With r²SCAN+U, we obtain for orthorhombic FeBi2F11 [Ibam, #72] a F 2p PDOS per atom integrated over occupied states of 5.6 and an occupied F 2p band center relative to the Fermi level of -3.24 eV.

Calculations on Mg2Ag6Ga [P42/mnm] with r2SCAN yield an Ag 4d PDOS per atom integrated over occupied states of 9.9, an occupied Ag 4d band center relative to the Fermi level of -5.26 eV, a Ga 4s PDOS per atom integrated over occupied states of 1.5, an occupied Ga 4s band center relative to the Fermi level of -6.63 eV, a Ga 4p PDOS per atom integrated over occupied states of 3.1 and an occupied Ga 4p band center relative to the Fermi level of -3.25 eV.

Calculations on orthorhombic In4IrRhLa2 [Amm2, #38] with r2SCAN yield an Ir 5d PDOS per atom integrated over occupied states of 8.1, an occupied Ir 5d band center relative to the Fermi level of -2.54 eV, an In 5s PDOS per atom integrated over occupied states of 1.1, an occupied In 5s band center relative to the Fermi level of -6.15 eV, an In 5p PDOS per atom integrated over occupied states of 2.0 and an occupied In 5p band center relative to the Fermi level of -2.91 eV.

With r2SCAN, we obtain for cubic Zn4B6O13 [I-43m, #217] a Zn 3d PDOS per atom integrated over occupied states of 9.9, a Zn 3d-band center vs. VBM (occupied states) of -4.08 eV, a B 2p PDOS per atom integrated over occupied states of 1.1, a B 2p-band center vs. VBM (occupied states) of -5.75 eV, an O 2p PDOS per atom integrated over occupied states of 5.1 and an O 2p-band center vs. VBM (occupied states) of -3.27 eV.

Calculations on monoclinic CrKP4O12 [C2/m, #12] with r²SCAN+U yield a K 3p PDOS per atom integrated over occupied states of 6.0, a K 3p-band center vs. VBM (occupied states) of -10.97 eV, a Cr 3d PDOS per atom integrated over occupied states of 4.0, a Cr 3d-band center vs. VBM (occupied states) of -2.24 eV, a P 3p PDOS per atom integrated over occupied states of 1.1 and a P 3p-band center vs. VBM (occupied states) of -6.20 eV.

Calculations on TaB2 [I41/amd] with r2SCAN yield a Ta 5d PDOS per atom integrated over occupied states of 4.0, an occupied Ta 5d band center relative to the Fermi level of -5.14 eV, a B 2p PDOS per atom integrated over occupied states of 2.5 and an occupied B 2p band center relative to the Fermi level of -6.75 eV.

With r2SCAN, we obtain for monoclinic LiSnO5As [C2/c, #15] a Sn 5s PDOS per atom integrated over occupied states of 0.6, a Sn 5s-band center vs. VBM (occupied states) of -6.94 eV, a Sn 5p PDOS per atom integrated over occupied states of 0.9, a Sn 5p-band center vs. VBM (occupied states) of -4.29 eV, an As 4s PDOS per atom integrated over occupied states of 0.5 and an As 4s-band center vs. VBM (occupied states) of -8.91 eV.

Calculations on orthorhombic CuPtSr [Imma, #74] with r2SCAN yield a Pt 5d PDOS per atom integrated over occupied states of 9.3, an occupied Pt 5d band center relative to the Fermi level of -3.27 eV, a Cu 3d PDOS per atom integrated over occupied states of 9.8 and an occupied Cu 3d band center relative to the Fermi level of -3.01 eV.

With r²SCAN+rVV10, we obtain for La7SbBr12 [R-3] a Sb 5p PDOS per atom integrated over occupied states of 3.4, an occupied Sb 5p band center relative to the Fermi level of -2.79 eV, a Br 4p PDOS per atom integrated over occupied states of 5.3 and an occupied Br 4p band center relative to the Fermi level of -5.10 eV.

Calculations on tetragonal Bi3Pd12V [P4/mmm, #123] with r2SCAN yield a V 3d PDOS per atom integrated over occupied states of 3.6, an occupied V 3d band center relative to the Fermi level of -1.80 eV, a Pd 4d PDOS per atom integrated over occupied states of 9.3, an occupied Pd 4d band center relative to the Fermi level of -2.96 eV, a Bi 6s PDOS per atom integrated over occupied states of 1.7 and an occupied Bi 6s band center relative to the Fermi level of -11.49 eV.

With r2SCAN, we obtain for tetragonal Ti5GeSb2 [I4/mcm, #140] a Sb 5s PDOS per atom integrated over occupied states of 1.5, an occupied Sb 5s band center relative to the Fermi level of -10.51 eV, a Sb 5p PDOS per atom integrated over occupied states of 3.8 and an occupied Sb 5p band center relative to the Fermi level of -3.90 eV.

Calculations on tetragonal Rh4Ni2Sc2B [I4/mmm, #139] with r2SCAN yield a Sc 3d PDOS per atom integrated over occupied states of 1.8, an occupied Sc 3d band center relative to the Fermi level of -2.41 eV, a Ni 3d PDOS per atom integrated over occupied states of 8.8, an occupied Ni 3d band center relative to the Fermi level of -1.89 eV, a Rh 4d PDOS per atom integrated over occupied states of 8.3 and an occupied Rh 4d band center relative to the Fermi level of -2.65 eV.

Calculations on trigonal BiBaTeO6 [P312, #149] with r2SCAN yield a Te 5s PDOS per atom integrated over occupied states of 0.7, an occupied Te 5s band center relative to the Fermi level of -10.38 eV, a Te 5p PDOS per atom integrated over occupied states of 1.2, an occupied Te 5p band center relative to the Fermi level of -6.18 eV, an O 2p PDOS per atom integrated over occupied states of 5.0 and an occupied O 2p band center relative to the Fermi level of -3.37 eV.

Calculations on trigonal V2O2H2BrCl [P3m1, #156] with r²SCAN+U+rVV10 yield a V 3d PDOS per atom integrated over occupied states of 3.5, a V 3d-band center vs. VBM (occupied states) of -0.92 eV, an O 2p PDOS per atom integrated over occupied states of 5.1, an O 2p-band center vs. VBM (occupied states) of -5.41 eV, a H 1s PDOS per atom integrated over occupied states of 0.3 and a H 1s-band center vs. VBM (occupied states) of -8.00 eV.

Calculations on triclinic RhCuAg2Cl6 [P1, #1] with r²SCAN+rVV10 yield a Cl 3p PDOS per atom integrated over occupied states of 5.4 and a Cl 3p-band center vs. VBM (occupied states) of -3.69 eV.

Calculations on monoclinic RhCu2Ba2O6 [C2/m, #12] with r²SCAN+U yield an O 2p PDOS per atom integrated over occupied states of 5.1 and an O 2p-band center vs. VBM (occupied states) of -3.31 eV.

Calculations on Sr2TiF7 [P21/c] with r²SCAN+U yield a Ti 3d PDOS per atom integrated over occupied states of 1.9, a Ti 3d-band center vs. VBM (occupied states) of -3.41 eV, a F 2p PDOS per atom integrated over occupied states of 5.7 and a F 2p-band center vs. VBM (occupied states) of -5.29 eV.

With r2SCAN, we obtain for tetragonal InNi2Ho2 [P4/mbm, #127] a Ho 5d PDOS per atom integrated over occupied states of 2.2, an occupied Ho 5d band center relative to the Fermi level of -2.27 eV, a Ni 3d PDOS per atom integrated over occupied states of 8.9, an occupied Ni 3d band center relative to the Fermi level of -1.77 eV, an In 5s PDOS per atom integrated over occupied states of 1.1 and an occupied In 5s band center relative to the Fermi level of -6.02 eV.

Calculations on monoclinic BaNa2Cs2F7 [C2/m, #12] with r2SCAN yield a Cs 5p PDOS per atom integrated over occupied states of 5.9, an occupied Cs 5p band center relative to the Fermi level of -5.12 eV, a Ba 5p PDOS per atom integrated over occupied states of 5.9, an occupied Ba 5p band center relative to the Fermi level of -9.08 eV, a F 2p PDOS per atom integrated over occupied states of 5.7 and an occupied F 2p band center relative to the Fermi level of -1.27 eV.

Calculations on trigonal In2Pt3PdY2 [P3m1, #156] with r2SCAN yield an Y 4d PDOS per atom integrated over occupied states of 2.0, an occupied Y 4d band center relative to the Fermi level of -2.77 eV, a Pd 4d PDOS per atom integrated over occupied states of 9.3, an occupied Pd 4d band center relative to the Fermi level of -3.10 eV, a Pt 5d PDOS per atom integrated over occupied states of 9.0 and an occupied Pt 5d band center relative to the Fermi level of -3.25 eV.

With r2SCAN, we obtain for rhombohedral AlLa4Si [R3m, #160] a Si 3p PDOS per atom integrated over occupied states of 2.8 and an occupied Si 3p band center relative to the Fermi level of -1.84 eV.

Calculations on ThCl4 [I41/amd] with r²SCAN+rVV10 yield a Th 6d PDOS per atom integrated over occupied states of 2.0, a Th 5f PDOS per atom integrated over occupied states of 0.6, a Th 5f-band center vs. VBM (occupied states) of -1.47 eV, a Cl 3p PDOS per atom integrated over occupied states of 5.3 and a Cl 3p-band center vs. VBM (occupied states) of -1.71 eV.

With r2SCAN, we obtain for triclinic Fe5Mn5C4 [P1, #1] a Mn 3d PDOS per atom integrated over occupied states of 5.7, an occupied Mn 3d band center relative to the Fermi level of -2.51 eV, a Fe 3d PDOS per atom integrated over occupied states of 6.6, an occupied Fe 3d band center relative to the Fermi level of -2.88 eV, a C 2p PDOS per atom integrated over occupied states of 3.5 and an occupied C 2p band center relative to the Fermi level of -5.35 eV.

Calculations on CsRbGd2Te4 [P-6m2] with r²SCAN+rVV10 yield a Cs 5p PDOS per atom integrated over occupied states of 6.0, a Cs 5p-band center vs. VBM (occupied states) of -8.60 eV, a Rb 4p PDOS per atom integrated over occupied states of 6.0, a Rb 4p-band center vs. VBM (occupied states) of -11.08 eV, a Gd 5d PDOS per atom integrated over occupied states of 1.8 and a Gd 4f PDOS per atom integrated over occupied states of 7.1.